Computed values

When the tungsten oxide WO₃ (Pnma, #62) (ion: H, by: interstitial, directions: 1) is calculated with a learned potential (on structures that it relaxed and DFT didn't), the migration barrier for interstitial H along the easiest path, by a learned potential is 0.24 eV.
When Vac_Co⁰ in intermetallic Co₃Ni₄Ga₅ (P3̄m1, #164) is calculated with r²SCAN, the change of the net moment by a vacancy is -1.87 μB.
We ran r2SCAN+rVV10 on Mn3Pd2 (Cmcm) and found that its magnetic moment is 0.0 μB/atom.
When the calcium beryllium nitride Ca₂BeN₂ (Ibam, #72) is calculated with r²SCAN, the formation energy is -1.0 eV/atom.